Computed values

compound & space group & case & method & defect formation energy [eV] \\
\hline
lanthanum yttrium lutetium oxide La$_{2}$YLuO$_{6}$ & R3, No. 146 & neutral vacant oxygen site (site 1 of 2), 30 atoms per supercell, pure elements as reference & MACE-MPA-0 (machine-learned potential) & 6.3 \\